r2SCAN meta-GGA gives TiP-type hafnium phosphide a formation energy from the elements of -1.4 eV atom⁻¹.

r2SCAN meta-GGA gives KCuCoS2 (I-4m2) a formation energy from the elements of -0.7 eV atom⁻¹.